DFT results

H2 adsorbed on Ru(0001) precovered with 11.8 O per nm², 1.02 nm² cell | RPBE//rev-vdW-DF2 (remark: a rough estimate, and no saddle) | penetration energy of the molecule through the preadsorbed layer vs. gas phase 0.54 eV